Formula & Symmetry & Case & Method & Result & experiment \\
\hline
Ti$_{3}$CaBa$_{2}$O$_{9}$ & No. 156 & - & HSE06 & calculated direct band gap 4.15 eV; ρ$_{calc}$ 5.36 g/cm^3; energy above the lowest-energy combination of other phases 31 meV atom⁻¹ & - \\
AlBeMgAgTe$_{4}$ & No. 82 & - & r²SCAN+rVV10 & bulk modulus B 49 GPa & - \\
Cd15Be4GaS20 & P1 & - & r²SCANh & ρ$_{calc}$ 4.49 g/cm^3 & - \\
Tc$_{7}$CN$_{2}$ & No. 187 & rich: N & r2SCAN & γ (most stable face and termination, N-rich limit) 1.83 J m⁻²; N-rich-limit work function ϕ of the energetically favoured termination of the easiest-to-form face 5.59 eV & - \\
aluminum tantalate & No. 12 & - & r²SCAN+rVV10 & ρ$_{calc}$ 6.44 g/cm^3; energy above the lowest-energy combination of other phases 28 meV atom⁻¹; crystal binding energy relative to isolated atoms 7.15 eV/atom & AlTaO4 (alumotantite, Pbcn): density = 7.47 g/cm³ \\
ErNb4Se8 & P63/mmc & - & r²SCAN+rVV10 & shear modulus 46 GPa; elastic modulus 113 GPa & - \\
PdAu3 & I4/mmm & - & r2SCAN & mean atomic volume 16.8 Å^3/atom & - \\
La$_{3}$AsTe$_{3}$ & No. 198 & - & r2SCAN & ρ$_{calc}$ 6.62 g/cm^3; energy above the lowest-energy combination of other phases 32 meV atom⁻¹; crystal binding energy relative to isolated atoms 4.91 eV/atom & - \\
luzonite-type In$_{0.25}$Ga$_{0.75}$As & - & - & r2SCAN & calculated direct band gap 0.56 eV & In0.25Ga0.75As (alloy, F-43m): band gap = 1.18 eV (film, strained on GaAs, optical measurement) \\
Ba$_{7}$KSb$_{3}$Te$_{3}$(3$\bar{1}$$\bar{2}$1) surface & No. 146 & - & r²SCAN+rVV10 & E$_{surf}$ 0.57 J m⁻² & - \\
bismuth(III) oxide & No. 205 & without spin polarization & r2SCAN & calculated energy gap 3.11 eV & Bi2O3 (tetragonal): band gap = 2.78 eV \\
CsZr12Ge12Sb8Te4 & I4/mmm & - & r²SCAN+rVV10 & equilibrium crystal shape (ECS) elongation 1; flatness of the crystal's equilibrium form 4.57; percentage area of the main crystallographic form in the equilibrium habit 69 %; ⟨γ⟩_Wulff 0.60 J m⁻²; ΔE$_{f}$ (5 nm particle) -0.627 eV/atom; Wulff shape sphericity Ψ 0.65 & - \\